Cd1 S1 Te2 Zn2 (C222, No. 21), Bi_Te, 25% Bi substitution by PBEsol → density of states within about 0.4 eV of the Fermi level 0.177 states/eV per atom
hafnium zirconium titanium nitride (HfZr2TiN4) (P-6m2, No. 187), W_Ti, sublattice concentration 1/4 by r2SCAN+rVV10 → density of states within about 0.4 eV of the Fermi level 0.306 states/eV per atom
Nb1 Sb1 Si1 (P4/nmm, No. 129), (101) surface plane, 13.3 Å thick layer by r2SCAN+SOC → work function 4.8 eV
intermetallic Co2PtNi2, (110) thin film, thickness ≈ 7 Å, indices referred to the ordered cell, Mn substituted for the outermost Pt by PBEsol → work function 4.7 eV